Computed values

When In2NbMoS4 (Pmm2) (ion: In, by: vacancy) is calculated with the learned potential PET-MAD (on structures that it relaxed and DFT didn't), the migration barrier for In by vacancies along the easiest path, by a learned potential is 0.03 eV.